First-principles data

- AlSb (aluminum antimonide) in F-43m, substitutional Sb on the Al site at the Sb-core 90° Shockley partial, Burgers vector 1/6⟨112⟩, line along ⟨110⟩, glide plane (111), core structure: glide set, with the double-period reconstruction, one defect per 17.5 Å of line: dielectric-dependent r2SCAN hybrid on r2SCAN geometries (remark: the same calculation in r2SCAN missed its lab check in Si; includes the potential of a charged line, which depends on the cell) binding energy to the dislocation (positive if they attract, Fermi level at mid-gap, charge -2 at the core and +1 in the bulk) 1.54 eV
- CSi in F-43m, H_i at the Si-terminated core of the 90° Shockley partial, Burgers vector 1/6⟨112⟩, line along ⟨110⟩, glide plane (111), core structure: glide set, with the double-period reconstruction, one defect per 12.3 Å of line: r2SCAN (remark: this method missed its lab check in Si) binding energy to the dislocation (positive if they attract, charge +1) 1.47 eV, binding energy to the dislocation (positive if they attract, charge -1) 0.74 eV
- GaP in F-43m, O on P's site at the P core of the Lomer edge dislocation, Burgers vector 1/2⟨110⟩, line along ⟨110⟩, glide plane (001), core structure: 5/7 ring, one defect per 15.4 Å of line: r2SCAN (remark: this method missed its lab check in Si; the crystal between the cell's cores is strongly sheared) binding energy to the dislocation (positive if they attract, charge 0) 1.39 eV
- AlAs (aluminum arsenide) in F-43m, substitutional O on the As site at the Al-core 30° Shockley partial, Burgers vector 1/6⟨112⟩, line along ⟨110⟩, glide plane (111), core structure: glide set, with its core atoms paired along the line, one defect per 16.1 Å of line: HSE06 on r2SCAN geometries (remark: the same calculation in r2SCAN missed its lab check in Si; includes the potential of a charged line, which depends on the cell) binding energy to the dislocation (positive if they attract, charge +1) 1.11 eV, binding energy to the dislocation (positive if they attract, charge -1) 1.03 eV
- AlN (aluminum nitride) in P6_3mc, Co substituting for Al at a mixed (a+c) threading dislocation, Burgers vector 1/3⟨11-23⟩, line along [0001], glide plane (1-100), lowest core structure found, one defect per 10.0 Å of line: HSE06 on r2SCAN geometries (remark: the same calculation in r2SCAN missed its lab check in Si; may not be converged with the cell's size) binding energy to the dislocation (positive if they attract, Fermi level 1.35 eV above the valence band) 1.56 eV, binding energy to the dislocation (positive if they attract, Fermi level 4.15 eV above the valence band) 1.58 eV
- GaN (gallium nitride) in P6_3mc, arsenic on the nitrogen sublattice at a threading edge dislocation with b = 1/3⟨11-20⟩, Burgers vector 1/3⟨11-20⟩, line along [0001], glide plane (1-100), core structure: 8 ring, one defect per 10.4 Å of line: HSE06 on r2SCAN geometries (remark: the same calculation in r2SCAN missed its lab check in Si; the clean core has a lower form, which was corrected for; the core shifts or is rebuilt, so it depends on the defects' spacing) binding energy to the dislocation (positive if they attract, charge 0) 3.58 eV
- W in Im-3m, O occupying an interstitial site at a ⟨100⟩ dislocation of edge character, Burgers vector ⟨100⟩, line along ⟨011⟩, glide plane (011), one defect per 8.9 Å of line: PBEsol (remark: the same calculation in r2SCAN missed its lab check) binding energy to the dislocation (positive if they attract) 4.07 eV
- Nb in Im-3m, O_i at the 71° mixed 1/2⟨111⟩ dislocation, Burgers vector 1/2⟨111⟩, line along ⟨111⟩, glide plane (110), one defect per 8.5 Å of line: RPBE on PBEsol geometries (remark: the same calculation in r2SCAN missed its lab check in other metals) binding energy to the dislocation (positive if they attract) 0.18 eV
- Ta in Im-3m, He occupying an interstitial site at a ⟨100⟩ dislocation of edge character, Burgers vector ⟨100⟩, line along ⟨011⟩, glide plane (011), one defect per 9.3 Å of line: r2SCAN on PBEsol geometries (remark: this method missed its lab check) binding energy to the dislocation (positive if they attract) 1.50 eV
- Pt in Fm-3m, substitutional Ni (Pt site) at the 1/2⟨110⟩ dislocation of 60° character, Burgers vector 1/2⟨110⟩, line along ⟨110⟩, glide plane (111), one defect per 8.3 Å of line: r2SCAN on PBEsol geometries (remark: this method missed its lab check in other metals; relaxed with another moment than this method's) binding energy to the dislocation (positive if they attract) 0.05 eV
- ZnO (zinc oxide) in P6_3mc, N substituting for O at a mixed (a+c) threading dislocation, Burgers vector 1/3⟨11-23⟩, line along [0001], glide plane (1-100), lowest core structure found, one defect per 10.4 Å of line: r2SCAN (remark: this method missed its lab check in Si; the core shifts or is rebuilt, so it depends on the defects' spacing; may not be converged with the cell's size) binding energy to the dislocation (positive if they attract, Fermi level 0.11 eV above the valence band) 1.09 eV, binding energy to the dislocation (positive if they attract, Fermi level 1.19 eV above the valence band) 0.31 eV
- Si in Fd-3m, interstitial Ar at the 90° Shockley partial, Burgers vector 1/6⟨112⟩, line along ⟨110⟩, glide plane (111), core structure: glide set, with the double-period reconstruction, one defect per 15.4 Å of line: HSE06 on r2SCAN geometries (remark: the same calculation in r2SCAN missed its lab check) binding energy to the dislocation (positive if they attract, charge 0) 2.99 eV
- Mo in Im-3m, substitutional Ga (Mo site) at the mixed-character 1/2⟨111⟩ dislocation with 71° between line and Burgers vector, Burgers vector 1/2⟨111⟩, line along ⟨111⟩, glide plane (110), one defect per 8.1 Å of line: RPBE on PBEsol geometries (remark: the same calculation in r2SCAN missed its lab check in other metals) binding energy to the dislocation (positive if they attract) 0.61 eV
- Ir in Fm-3m, Re on Ir's site at the 1/2⟨110⟩ edge dislocation, Burgers vector 1/2⟨110⟩, line along ⟨112⟩, glide plane (111), one defect per 9.4 Å of line: r2SCAN on PBEsol geometries (remark: this method missed its lab check in other metals) binding energy to the dislocation (positive if they attract) 0.24 eV
- GaAs (gallium arsenide) in F-43m, Ni-on-Ga substitution at the As-core perfect 60° dislocation, Burgers vector 1/2⟨110⟩, line along ⟨110⟩, glide plane (111), core structure: glide set, with a 5/7 ring and a single period, one defect per 16.0 Å of line: r2SCAN (remark: this method missed its lab check in Si; includes the potential of a charged line, which depends on the cell; an electronic state is unsure) binding energy to the dislocation (positive if they attract, charge -1) 0.46 eV
- Ge in Fd-3m, substitutional Pb on the Ge site at the 90° Shockley partial dislocation, Burgers vector 1/6⟨112⟩, line along ⟨110⟩, glide plane (111), core structure: glide set, with the double-period reconstruction, one defect per 16.1 Å of line: r2SCAN (remark: this method missed its lab check in Si) binding energy to the dislocation (positive if they attract, Fermi level 0.02 eV above the valence band) 0.51 eV, binding energy to the dislocation (positive if they attract, Fermi level 0.24 eV above the valence band) 0.51 eV
- InP (indium phosphide) in F-43m, F_i at the In-terminated core of the 30° Shockley partial, Burgers vector 1/6⟨112⟩, line along ⟨110⟩, glide plane (111), core structure: glide set, with its core atoms paired along the line, one defect per 16.7 Å of line: r2SCAN (remark: this method missed its lab check in Si; includes the potential of a charged line, which depends on the cell) binding energy to the dislocation (positive if they attract, Fermi level 0.56 eV above the valence band) 1.61 eV, binding energy to the dislocation (positive if they attract, Fermi level 1.01 eV above the valence band) 0.71 eV
- Au in Fm-3m, Ru on Au's site at the 1/2⟨110⟩ 60° dislocation, Burgers vector 1/2⟨110⟩, line along ⟨110⟩, glide plane (111), one defect per 8.7 Å of line: RPBE on PBEsol geometries (remark: the same calculation in r2SCAN missed its lab check in other metals; only the best place tried, as it's hardly bound or is repelled) binding energy to the dislocation (positive if they attract) 0.03 eV
- GaSb (gallium antimonide) in F-43m, substitutional Cd on the Ga site at the Sb-core 90° Shockley partial, Burgers vector 1/6⟨112⟩, line along ⟨110⟩, glide plane (111), core structure: glide set, with the double-period reconstruction, one defect per 17.3 Å of line: HSE06 on r2SCAN geometries (remark: the same calculation in r2SCAN missed its lab check in Si; includes the potential of a charged line, which depends on the cell; an electronic state is unsure) binding energy to the dislocation (positive if they attract, Fermi level 0.1 eV above the valence band) 0.62 eV, binding energy to the dislocation (positive if they attract, Fermi level 0.58 eV above the valence band) 0.62 eV